DFT results

| compound | functional | remark | harmonic Allen-Feldman heat conductivity at 300 K [W/(m·K)] | thermal diffusivity at 300 K [mm²/s] |
|---|---|---|---|---|
| a-SiCN:H (46 at.% Si, 25 at.% C, 19 at.% N and 10 at.% H, density 2.580 g/cm³) | r2SCAN+rVV10 | a learned potential made the glass; this method failed its lab check; its conductivities tend to be low | 1.07 | 0.542 |